Computed values

Cu₃In (#221), fixed Ag₃In cell by rSCAN => electronic DOS in a window of about ±0.2 eV centered on the Fermi energy 0.335 states/eV per atom, average vF 11.26 10⁵ m/s